Simulation summary

Crystal	Theory	Remark	Result
tetragonal Ba$_{2}$SnO$_{4}$(001) on cubic InAs(110)	r²SCAN+rVV10	-	work of separation 0.51 J/m2; minimum atom–atom distance between film and substrate 2.17 Å; interface dipole potential step ΔV -2.40 eV
Na(110) on Al-ended Ti2AlN(0001) (211 MAX structure)	r²SCAN+rVV10	-	work of separation 0.87 J/m2; metal–substrate work of adhesion W$_{a}$ (not exceeding 2σ_metal) 0.53 J/m2; angle of contact 0 °; interface spacing 2.75 Å
I-42d MgGeAs2(001) on P4/nmm SrTiN2(001)	r²SCAN+rVV10	-	work of separation 1.13 J/m2; minimum atom–atom distance between film and substrate 1.91 Å; interface dipole potential step ΔV 2.42 eV
Li(110) on PtSi(011) (MnP structure)	r²SCAN+rVV10	this method failed its lab check	work of separation 2.38 J/m2; metal–substrate work of adhesion W$_{a}$ (not exceeding 2σ_metal) 1.10 J/m2; angle of contact 0 °
tetragonal Ba$_{2}$SnO$_{4}$(001) on orthorhombic PbCl$_{2}$(100)	r²SCAN+rVV10	-	work of separation 0.23 J/m2; minimum atom–atom distance between film and substrate 3.17 Å; interface dipole potential step ΔV -0.33 eV
Ga(010)–La-terminated X1 oxyorthosilicate-structured La$_{2}$SiO$_{5}$(010) interface	r²SCAN+rVV10	this method failed a lab check: a work of adhesion's change between two substrates	work of separation 1.00 J/m2; metal–substrate work of adhesion W$_{a}$ (not exceeding 2σ_metal) 1.00 J/m2; angle of contact 104 °
delafossite PtCoO$_{2}$(11$\bar{2}$0) on tetragonal Ba$_{2}$PbO$_{4}$(001)	r²SCAN+rVV10	this method failed a lab check: work of separation	work of separation 1.79 J/m2
rock-salt MgO(100) on tetragonal AlInP$_{2}$(100) [zincblende (110)]	r²SCAN+rVV10	-	work of separation 0.55 J/m2; minimum atom–atom distance between film and substrate 1.87 Å; interface dipole potential step ΔV -2.54 eV
I-42m Cu2ZnSiTe4(001) on Cmcm SnSe(010)	r²SCAN+rVV10	-	work of separation 0.52 J/m2; minimum atom–atom distance between film and substrate 2.59 Å; interface dipole potential step ΔV 0.28 eV
P63/mmc NbSe2(0001) on Fm-3m CaF2(111)	r²SCAN+rVV10	this method failed a lab check: work of separation	work of separation 0.26 J/m2
hexagonal BeO(11$\bar{2}$0) on trigonal Te(10$\bar{1}$0)	r²SCAN+rVV10	-	work of separation 0.27 J/m2; minimum atom–atom distance between film and substrate 3.15 Å; interface dipole potential step ΔV 0.08 eV
Rh(111)–Pt-terminated delafossite-structured PtCoO$_{2}$(0001) interface	r²SCAN+rVV10	-	work of separation 5.37 J/m2; metal–substrate work of adhesion W$_{a}$ (not exceeding 2σ_metal) 5.34 J/m2; angle of contact 0 °; interface spacing 2.29 Å
TiAl(101)–rutile-structured IrO$_{2}$(100) interface	r²SCAN+rVV10	this method failed its lab check	work of separation 5.59 J/m2; metal–substrate work of adhesion W$_{a}$ (not exceeding 2σ_metal) 4.09 J/m2; angle of contact 0 °
tetragonal Tb$_{2}$O$_{2}$Te(102) on tetragonal SnO(001)	r²SCAN+rVV10	-	work of separation 0.45 J/m2; minimum atom–atom distance between film and substrate 3.16 Å; interface dipole potential step ΔV -0.48 eV
hexagonal Si$_{3}$N$_{4}$(10$\bar{1}$0) on rhombohedral GeSb$_{2}$Te$_{4}$(0001)	r²SCAN+rVV10	-	work of separation 0.77 J/m2; minimum atom–atom distance between film and substrate 2.18 Å; interface dipole potential step ΔV 1.94 eV
γ′-Cu$_{3}$Al(001) on tetragonal CaMoO$_{4}$(101)	r²SCAN+rVV10	this method failed a lab check: work of separation	work of separation 0.82 J/m2
monoclinic HfS$_{3}$(001) on tetragonal InGaSb$_{2}$(112) [zincblende (110)]	r²SCAN+rVV10	-	work of separation 0.23 J/m2; minimum atom–atom distance between film and substrate 3.60 Å; interface dipole potential step ΔV 0.09 eV
antiperovskite Sr$_{3}$BiN(110) on orthorhombic Sb$_{2}$S$_{3}$(101)	r²SCAN+rVV10	-	work of separation 0.68 J/m2; minimum atom–atom distance between film and substrate 2.96 Å; interface dipole potential step ΔV -2.39 eV
trigonal PtS$_{2}$(0001) on perovskite SrBiO$_{3}$(011)	r²SCAN+rVV10	-	work of separation 0.33 J/m2; minimum atom–atom distance between film and substrate 3.10 Å; interface dipole potential step ΔV 1.21 eV
rhombohedral Ni$_{3}$S$_{2}$(10$\bar{1}$1) on cubic Si(110)	r²SCAN+rVV10	this method failed a lab check: work of separation	work of separation 1.69 J/m2
P21/c As2Se3(010) on P4/nmm ThOTe(001)	r²SCAN+rVV10	-	work of separation 0.31 J/m2; minimum atom–atom distance between film and substrate 3.59 Å; interface dipole potential step ΔV -0.01 eV
bcc Nb(110) on C15 YNi$_{2}$(110)	r²SCAN+rVV10	-	work of separation 3.90 J/m2; minimum atom–atom distance between film and substrate 2.32 Å; work function difference (Nb minus YNi$_{2}$) 0.60 eV
Ni(111)–C-terminated tungsten carbide-structured MoC(0001) interface	r²SCAN+rVV10	this method failed its lab check	work of separation 6.09 J/m2; metal–substrate work of adhesion W$_{a}$ (not exceeding 2σ_metal) 4.94 J/m2; angle of contact 0 °
CoAl(110) on Sc-ended ScB2(11−21) (aluminium diboride structure)	r²SCAN+rVV10	-	work of separation 2.36 J/m2; metal–substrate work of adhesion W$_{a}$ (not exceeding 2σ_metal) 2.36 J/m2; angle of contact 97 °; interface spacing 1.85 Å
cubic CoSi$_{2}$(110) on L12 NbRh$_{3}$(110)	r²SCAN+rVV10	-	work of separation 4.56 J/m2; minimum atom–atom distance between film and substrate 2.34 Å; work function difference (CoSi$_{2}$ minus NbRh$_{3}$) 0.65 eV
Ni(111) on LaInO3(001) (orthorhombic perovskite structure)	r²SCAN+rVV10	this method failed a lab check: a work of adhesion's change between two substrates	work of separation 1.84 J/m2; metal–substrate work of adhesion W$_{a}$ (not exceeding 2σ_metal) 1.84 J/m2; angle of contact 105 °
cubic CoAl$_{2}$O$_{4}$(110) on rhombohedral BiFeO$_{3}$(11$\bar{2}$0)	r²SCAN+rVV10	-	work of separation 3.09 J/m2; minimum atom–atom distance between film and substrate 1.80 Å; interface dipole potential step ΔV 0.50 eV
hexagonal Co(10$\bar{1}$0) on orthorhombic ZrPtGe(100)	r²SCAN+rVV10	-	work of separation 3.92 J/m2; minimum atom–atom distance between film and substrate 2.46 Å; work function difference (Co minus ZrPtGe) 1.19 eV
rhombohedral RbLaSe$_{2}$(0001) on trigonal TiS$_{2}$(0001)	r²SCAN+rVV10	-	work of separation 0.38 J/m2; minimum atom–atom distance between film and substrate 3.25 Å; interface dipole potential step ΔV -3.51 eV
cubic Pd$_{16}$S$_{7}$(110) on hexagonal Ti$_{2}$AlC(0001)	r²SCAN+rVV10	-	work of separation 4.63 J/m2; minimum atom–atom distance between film and substrate 2.34 Å; work function difference (Pd$_{16}$S$_{7}$ minus Ti$_{2}$AlC) 0.28 eV
RuAl(110) on NiGe(011) (MnP structure)	r²SCAN+rVV10	this method failed its lab check	work of separation 3.04 J/m2; metal–substrate work of adhesion W$_{a}$ (not exceeding 2σ_metal) 3.04 J/m2; angle of contact 83 °
Ta(110) on HfO2(001) (baddeleyite structure)	r²SCAN+rVV10	this method failed a lab check: a work of adhesion's change between two substrates	work of separation 2.44 J/m2; metal–substrate work of adhesion W$_{a}$ (not exceeding 2σ_metal) 2.44 J/m2; angle of contact 98 °